First-principles data

formula; symmetry; case; method; remark; result
monoclinic HfO2; P2_1/c, #14; lutetium atom occupying a hafnium lattice site neighboring a niobium atom occupying a hafnium lattice site, in its lowest form at each charge; HSEsol; "its two charges lie on unlike sites or axes; not checked against measurements"; "trap level Et − Ev (0/-1) 4.11 eV; d(ET − EV)/dp, 0/-1 level 24 meV/GPa; pressure coefficient of EC − ε(0/-1) -13 meV/GPa"
GaN(10-10) (clean surface); -; Cl atom (bonded to Si, and to Ga of the surface) of intact adsorbed SiMe3Cl, coverage 1.01 per nm²; PBEsol ΔSCF on r2SCAN+rVV10 geometries; "not checked against measurements; at best metastable, as a reacted form is lower"; Cl 2p3/2 core-electron binding energy (CEBE) shift referenced to Cl attached to Si in an isolated Si(CH3)3Cl molecule 0.01 eV
α-cristobalite SiO2(101) terminated by 4.9 non-geminal single silanol groups per nm²; -; "reaction O-GeMe3* + O3 → O-GeMe2(OOOMe)* (oxidant's insertion; following O-H* + GeMe4 → O-GeMe3* + CH4; the grafted Ge is bonded to one O of the surface), 1.63 nm² cell"; RPBE//r2SCAN+rVV10; "not checked against measurements; its electronic state is in doubt; one determinant describes ozone poorly"; "ΔE‡ (from the adsorbed state) 1.18 eV; transition-state energy relative to the separated reactants 1.30 eV; barrier for the reverse reaction 2.82 eV; overall activation energy, largest rise from any state to a later one 1.30 eV"
4H-SiC(0001), with one H on each top Si atom; -; etch step (*C)3Si• + CF3I(g) → (*C)3SiI + CF3(g) (the dangling bond taking I from CF3I), 0.98 nm² cell; HSE06-D3(BJ)//r2SCAN+rVV10 with a ωB97M-V cluster correction; "not checked against measurements; on the hexagonally stacked one of this polytype's two terraces"; "reaction energy from separated reactants to separated products -1.29 eV; energy change on forming the adsorbed products from the separated reactants -1.37 eV; E_des of the gaseous product 0.08 eV"
Mg/Si co-doped zinc-blende Al0.75Sc0.25N (2.08% Mg and 2.08% Si, as fractions of cation sites); -; stress-free, one quasi-random Al34Sc12SiMgN48 cell; r2SCAN+rVV10; not checked against measurements; E − Ewz 102.2 meV per formula unit
bare Si0.5Ge0.5(100) in the p(2×2) buckled-dimer reconstruction; -; O atom (bonded to H and C) of intact adsorbed acetylacetone (enol), coverage 0.82 per nm²; r2SCAN ΔSCF on r2SCAN+rVV10 geometries; one random arrangement of the alloy; EB(O 1s) (adsorbate-free surface E_vac = 0, calibrated to one experimental line) 537.01 eV
ordered In0.125Al0.875N; Cm, #8; rhenium atom occupying an indium lattice site, an ordered alloy; r2SCAN meta-GGA; this charge state isn't settled; "dNN(Re–N) at q = -1 2.07 angstrom; off-centre displacement of the Re atom at charge -1 0.19 angstrom"
Si on Ga's site with added H near the interface of amorphous SiO2 on β-Ga2O3(-201); -; 2.5 Å into the β-Ga2O3 from interface 1; r2SCAN meta-GGA; "one site in one model; its depth differs with its charge; not checked against measurements"; "binding energy (positive if bound) relative to a free H atom (Fermi level at the VBM of β-Ga2O3) 4.75 eV; binding energy (positive if bound) relative to a free H atom (Fermi level at mid-gap of β-Ga2O3) 3.24 eV; binding energy (positive if bound) relative to a free H atom (Fermi level at the CBM of β-Ga2O3) 1.73 eV"
monoclinic ZrO2; P2_1/c, #14; tungsten atom occupying a zirconium lattice site, charge -1, spin 3/2, about C1 symmetry, nucleus: O with 3 Zr at 2.14 to 2.25 Å and 1 W at 2.15 Å, 2.15 Å from the atom with the most spin; r2SCAN on HSE06 geometries; -; "quadrupolar coupling constant χ of oxygen-17 -1.72 MHz; spin density integrated over the atom's Voronoi cell 0.076 electrons"
Ge; Fd-3m, #227; ordered alloy formed by replacing 1 out of every 16 Ge atoms with P, neutral Ge15P cell of symmetry R3m, in tension along [111], other stresses relaxed; r2SCAN meta-GGA; -; "relative change in volume ΔV/V0 under 1% tensile strain 0.4 %; relative change in volume ΔV/V0 under 2.5% tensile strain 1.2 %; relative change in volume ΔV/V0 under 5% tensile strain 2.8 %; relative change in volume ΔV/V0 under 7.5% tensile strain 4.7 %; relative change in volume ΔV/V0 under 10% tensile strain 6.6 %; relative change in volume ΔV/V0 under 12.5% tensile strain 8.5 %"
non-crystalline Ga-Zn oxide of metal composition Ga:Zn = 1:1; -; "Zn atom (neighbours O at 1.92, 2.09 and 2.11 Å; H at 1.71 Å; nearest metal Zn at 2.72 Å; 1.71 Å from the defect) at an O vacancy holding two H (charge 0; as two H on metals; the missing O was bonded to 1 Ga and 2 Zn; nearest metals Ga at 1.8 Å, Zn at 2.0 Å, Zn at 2.1 Å, Zn at 2.8 Å and Zn at 3.7 Å)"; r2SCAN meta-GGA; "such values missed their lab check; a learned potential made the glass; the sign means little, as η is near 1"; "⁶⁷Zn quadrupole coupling constant (C_Q) -18.4 MHz; quadrupolar asymmetry 0.90"
uncovered (111) face of rhodium; -; "band of the bend of CH bonded to two C and Co (the 2nd highest in wavenumber of 6 such; one mode per cell) at the reacting site after the step CoCp(CO)2 → Co(C5H5)(CO)* + CO*, 1.0 nm² cell"; r2SCAN+rVV10; "such values missed their lab check in r2SCAN+rVV10; the product may have lower forms"; "ν̃_harm 1272 cm⁻¹; harmonic frequency with H replaced by D 999 cm⁻¹"
Al(CH3O)(CH3)2 on Al-terminated D0₂₃-ZrAl3(110); -; -; optB88-vdW//rev-vdW-DF2; "the same calculation in rev-vdW-DF2 missed its lab check; some starts fell apart, so it may be short-lived"; "chemisorption or physisorption energy (negative if bound) -1.94 eV; formation energy relative to Al(s), CH4(g), H2O(g) and H2(g) -0.54 eV"
h-BN; P6_3/mmc, #194; magnesium atom occupying a boron lattice site neighboring the nitrogen vacancy, at the measured lattice, charge +1, spin 1/2, about Cs symmetry; r2SCAN on HSE06 geometries; -; "sum of B atomic spin populations 0.03 electrons; sum of Mg atomic spin populations 0.00 electrons; sum of N atomic spin populations 0.97 electrons"
single Ir adatom on Pt(111) with both in-plane lattice constants reduced by 1.5%; -; -; DFT (PBEsol); the same calculation in r2SCAN+rVV10 missed its lab check on metal adatoms; atomic adsorption energy with respect to the isolated atom (negative means binding) -5.357 eV
cation-anion co-doped m-ZrO2 (P21/c), Sc on 6.25% of cation sites, H on 3.12% of anion sites; -; stress-free, one quasi-random Zr30Sc2O62H2 cell; r2SCAN+rVV10; -; "ECN of Sc 6.8; average length of bonds to Sc 2.149 angstrom; ECN of Zr 6.7; average length of bonds to Zr 2.138 angstrom; ECN of O 3.5; average length of bonds to O 2.140 angstrom"
amorphous In-Zn oxide (In:Zn = 1:1); -; 36 Zn atoms, defect-free, quenched sample 7; r2SCAN meta-GGA; "not checked against measurements; a learned potential made the glass"; initial-state Zn 1s core-electron binding energy (CEBE) relative to the mean of all Zn atoms, averaged across the 35 with bonds to 4 O 0.01 eV
wurtzite AlN; P6_3mc, #186; nitrogen interstitial neighboring a nitrogen interstitial, charge +1, C1 symmetry, atom: the other of the defect's two N, with 2 N and 2 Al as neighbours; r2SCAN meta-GGA; -; "ωE (stiffest axis, all other atoms clamped) 1090 cm⁻¹; Einstein-oscillator wavenumber ν̃_E for one atom vibrating along its second-stiffest axis in an otherwise rigid lattice 849 cm⁻¹; lowest principal Einstein frequency of the atom with the rest of the lattice held fixed 317 cm⁻¹"
CHOH(ads) on (CH3)3CN-precovered Mo(110) with a (CH3)3CN areal density of 2.9 × 10^14 cm⁻²; -; 1.75 nm² cell; RPBE//rev-vdW-DF2; the same calculation in rev-vdW-DF2 missed its lab check on clean surfaces; E_f [CH4(g)/H2O(g)/H2(g) reference] 2.20 eV
cubic GaAs; -; titanium atom occupying a gallium lattice site, charge -1, 2 unpaired electrons, no free-carrier scattering, 1e20 defects/cm³; r2SCAN + T-matrix and Boltzmann transport; "this method missed its lab check on dopants that give free carriers; the defect's scattering is probably a little low; leaves out scattering by the defect's spin or reorientation"; κ_lat at 300 K with the defect modeled as a pure force-constant perturbation 29.4 W/(m K)
CH3CH(CH3)OH* → CH3C(CH3)OH* + H* on Ru(0001) at a precoverage of 1.3 COD per nm²; -; 1.59 nm² cell, cod: 1,5-cyclooctadiene; harmonic transition-state theory on RPBE//rev-vdW-DF2; "may be too fast, as any rise to the separated fragments isn't counted; the reactant is unbound in this method, so this means little"; "log10 of the forward rate constant in s⁻¹ at 200 °C 1.8; log10 of the forward rate constant in s⁻¹ at 300 °C 3.7; log10 of the forward rate constant in s⁻¹ at 400 °C 5.0"
bixbyite In2O3; Ia-3, #206; gallium atom occupying an indium lattice site neighboring an interstitial fluorine atom, charge 0, spin 1/2, on the In site with 6 O at a mean 2.18 Å, about C1 symmetry, nucleus: In with 1 F at 2.14 Å and 6 O at 2.15 to 2.27 Å, 2.24 Å from the atom with the most spin; HSE06 hybrid DFT; the isotropic part lacks core polarization; "isotropic hyperfine coupling constant a_iso for ¹¹⁵In -50.9 MHz; axial hyperfine parameter b for indium-115 (with A∥ = a + 2b) -1.12 MHz"
fluorinated wurtzite ZnO(0001), with 5.6 bridging F per nm²; -; recoil ejection of Zn from the surface, kick along the outward normal to the Zn atom, which has 3 Zn-O and 2 Zn-F bonds to the surface and lies 1.10 Å below the highest atom, 1.08 nm² cell at 0 K; r2SCAN meta-GGA; -; "mean Zn-O bond length between it and the substrate before the kick 2.03 angstrom; mean Zn-F bond length between it and the substrate before the kick 2.18 angstrom; q(Zn) of the kicked atom (Bader partitioning, before recoil) 1.36 e; mean Bader charge on the bonded F neighbors before the kick -0.78 e; mean Bader charge on the bonded O neighbors before the kick -1.25 e"
amorphous In-Zn oxide (In:Zn = 2:1); -; "O atom (bonded to 3 In and 1 Zn; 2.97 Å from the defect) at interstitial H (charge -1; as a hydroxyl; nearest metals In at 2.4 Å, In at 2.7 Å, In at 2.7 Å, In at 2.8 Å and Zn at 2.8 Å)"; LAK on r2SCAN geometries; "such values missed their lab check; a learned potential made the glass; the structure isn't a minimum in HSE06; it may ionize in a larger cell; metals trap two of the electrons, and in HSE06 such forms are almost never as stable as charge +1"; ¹⁷O NMR quadrupolar coupling parameter C_Q -1.69 MHz
ZrSiO4; I41/amd; interstitial Zn; r2SCAN with HSE06 band edges; "a lower state may be missing; a charge may not be stable; such peaks were too low in GaN"; PL peak position for radiative hole capture by the +1 charge state 3.97 eV
amorphous In-Zn oxide (In:Zn = 5:1); -; "Zn atom (bonded to 4 O; 2.46 Å from the defect) at interstitial H (charge -1; as H on metal; nearest metals Zn at 1.7 Å, In at 2.0 Å, Zn at 2.5 Å, Zn at 3.2 Å and In at 3.3 Å)"; r2SCAN meta-GGA; "not checked against measurements; a learned potential made the glass; usually not the lowest form at this charge; without the cell's charged background, about 0.2 eV higher per unit of positive charge; with the core hole its sign may differ"; "initial-state Zn 1s core-level binding energy shift relative to the Zn average in the defect-free film -0.17 eV; initial-state Zn 1s core-level shift (CLS) from the same atom's binding energy in the pristine structure -0.04 eV"
titanium silicide TiSi2; Fddd, #70; freestanding nanowire (growth direction [001], diameter 0.43 nm), with a the shortest axis and c the longest, 9 atoms per repeat, as Ti3Si6; PBEsol on rescaled r2SCAN geometries; partly reconstructed from the ideal cut; density of states at the Fermi level 0.737 states/(eV atom)
aqueous [Pt(SO4)(OH)(H2O)2]⁻; -; "square planar, singlet, ligand bound by 1 sulfuryl O; ligand, in any protonation state: sulfate"; ωB97M-V/SMD//B3LYP-D4 with no outer waters; -; "HOMO energy -8.842 eV; lowest unoccupied MO energy (orbital may be spatially diffuse) 0.629 eV; implicit-solvent free energy of solvation -391.8 kJ/mol; μ (center-of-mass origin) 20.37 D"
an O vacancy with added H near the interface of amorphous HfO2 on amorphous Al2O3; -; 1.9 Å into the amorphous Al2O3 from interface 1; HSE06 hybrid DFT; "one site in one model; shallow levels aren't counted; the passivant doesn't stay bonded at the defect"; "equilibrium charge state for EF = E_VBM of a-HfO2 3 e; stable charge state with the Fermi level at the conduction band minimum of a-HfO2 1 e"
reaction AlH3(N(CH3)3)* → AlH3* + N(CH3)3* on Ir(111) precovered with 1.9 hfac per nm²; -; 1.61 nm² cell, hfac: hexafluoroacetylacetonate; optB88-vdW//rev-vdW-DF2; "the same calculation in rev-vdW-DF2 missed its lab check on clean surfaces' barriers; the barrier may be too high, as the path starts above the reactants' lowest state; only an estimate, as no saddle converged; further bonds break past the saddle"; TS energy vs. gas-phase reactant -2.54 eV
HfZrO4; Pc; C on O's site next to Y on Hf's site, polar orthorhombic phase, Hf and Zr in alternate (001) planes, charge +1, at a 3-fold site of O, C1 symmetry, local vibrational mode: the only one; RPBE at r2SCAN's lattice; its lab check passed, but had no case like this; ν_harm 929 cm⁻¹
Ruddlesden-Popper Sr5Ti4O13 supercell (2 f.u.) in which Ba replaces 2 of the Sr atoms; -; lowest arrangement found, stress-free, space group Cc, the ideal Ruddlesden-Popper cell's axes a ≤ b, single domain at 0 K and fixed strain; DFT (PBEsol); "the same calculation in r2SCAN+rVV10 missed its lab check; functionals disagree on whether it's polar; the cell is polar, so this may be a frozen ferroelectric's response"; "minimum principal static relative permittivity 54.8; intermediate principal static relative permittivity 227; ε_static (largest eigenvalue) 360"